First-principles data

r2SCAN meta-GGA gives F10 Mn1 Sr2 Zn2 [C2/m, #12] a magnetic moment of 0.00 μB per atom.

HSE06@PBE gives Ba1 O6 Pb1 Sn2 [Amm2, #38] (biaxial ε∥ = +1%, (001) plane) a theoretical minimum vertical band gap of 2.680 eV.